| Compound | System | Theory | Remark | Result |
|---|---|---|---|---|
| bare InP(110) surface | surface P atom (bonded to 3 In, and to F of the adsorbate; 0.4 Å below the adsorbate-free surface's top heavy atom) beside reacted F2 (split into F (on P) and F (on In)), coverage 0.68 per nm² | PBEsol ΔSCF on r²SCAN+rVV10 geometries | its lab check passed, but had no case like this; other products may be lower | P 2p3/2 XPS binding energy referred to the vacuum level of the surface before adsorption and calibrated to a single measured peak 135.32 eV; P 2p3/2 relative binding energy (substrate line set to zero) 1.81 eV |
| amorphous Al2O3 with 7.2 OH per nm² | P atom (bonded to 3 H, and to Al of the surface) of intact adsorbed PH3, coverage 0.90 per nm² | PBEsol ΔSCF on r²SCAN+rVV10 geometries | its lab check passed, but had no case like this; one small patch, and a learned potential made the glass; the surface is metastable, as it has a lower form | P 2p3/2 XPS binding energy referred to the vacuum level of the surface before adsorption and calibrated to a single measured peak 137.01 eV |
| am-SiO2 with a surface concentration of 4.1 Si-CH3 moieties per nm² | P atom (in a molecule with no bond to the surface; bonded to 3 O and C) of intact adsorbed BuPO3H2, coverage 0.69 per nm² | r²SCAN ΔSCF on r²SCAN+rVV10 geometries | its lab check passed, but had no case like this; one small patch, and a learned potential made the glass | P 2p3/2 XPS binding energy referred to the vacuum level of the surface before adsorption and calibrated to a single measured peak 137.97 eV |
| bare NiSi(010), in the setting Pnma, whose b is the shortest axis | P atom (in Cl2P; bonded to 2 Cl, and to 2 Si of the surface) of reacted PCl3 (split into Cl2P (on Ni and Si) and Cl (on Si)), coverage 0.89 per nm² | RPBE ΔSCF on r²SCAN+rVV10 geometries | its lab check passed, but had no case like this; the thin slab distorts; the surface is metastable, as it has a lower form; other products may be lower | P 2p3/2 binding energy (referenced to the Fermi level, calibrated to one measured line) 131.10 eV |
| clean Ru(0001) | P atom (bonded to 3 Ru of the surface) of reacted PCl3 (split into P (on Ru) and 3 × Cl (on Ru)), coverage 0.99 per nm² | RPBE ΔSCF on r²SCAN+rVV10 geometries | its lab check passed, but had no case like this; other products may be lower | P 2p3/2 binding energy (referenced to the Fermi level, calibrated to one measured line) 128.26 eV |
| clean C54-TiSi2(001) | P atom (bonded to 3 H, and to Ti of the surface) of intact adsorbed PH3, coverage 0.64 per nm² | r²SCAN ΔSCF on r²SCAN+rVV10 geometries | its lab check passed, but had no case like this; the thin slab distorts; the surface is metastable, as it has a lower form; at best metastable, as a reacted form is lower | P 2p3/2 binding energy (referenced to the Fermi level, calibrated to one measured line) 131.12 eV |
| clean Al(111) | P atom (bonded to 3 H, and to Al of the surface) of intact adsorbed PH3, coverage 0.91 per nm² | PBEsol ΔSCF on r²SCAN+rVV10 geometries | its lab check passed, but had no case like this | P 2p3/2 binding energy (referenced to the Fermi level, calibrated to one measured line) 131.27 eV |
| gaseous butylphosphonic acid (BuPO3H2) | P atom (bonded to 3 O and C), isolated molecule | RPBE ΔSCF on r²SCAN+rVV10 geometries | - | P 2p3/2 core-electron binding energy (CEBE) relative to vacuum after calibration to a single measured line 138.98 eV; shift in P 2p3/2 core ionisation energy relative to phosphorus attached to 3 H in PH3 gas 1.94 eV |
| clean Ir(111) | P atom (bonded to 3 H, and to Ir of the surface) of intact adsorbed PH3, coverage 0.98 per nm² | PBEsol ΔSCF on r²SCAN+rVV10 geometries | its lab check passed, but had no case like this; at best metastable, as a reacted form is lower | P 2p3/2 binding energy (referenced to the Fermi level, calibrated to one measured line) 130.74 eV |
| gaseous triethylphosphine (PEt3) | P atom (bonded to 3 C), isolated molecule | RPBE ΔSCF on r²SCAN+rVV10 geometries | - | P 2p3/2 core-electron binding energy (CEBE) relative to vacuum after calibration to a single measured line 135.30 eV; shift in P 2p3/2 core ionisation energy relative to phosphorus attached to 3 H in PH3 gas -1.74 eV |
| gaseous phosphoryl chloride (POCl3) | P atom (bonded to O and 3 Cl), isolated molecule | RPBE ΔSCF on r²SCAN+rVV10 geometries | - | P 2p3/2 core-electron binding energy (CEBE) relative to vacuum after calibration to a single measured line 140.67 eV; shift in P 2p3/2 core ionisation energy relative to phosphorus attached to 3 H in PH3 gas 3.63 eV |
| pseudomorphic In0.5Ga0.5As layer on an InP(001) substrate | mean line of the regular P atoms inside the InP in a stack | r²SCAN ΔSCF on HSE06 geometries | one small model of the interface; the alloy is an ordered stand-in | P 2p3/2 BE referenced to the In0.5Ga0.5As VBM (calibrated to a single experimental peak) 128.21 eV |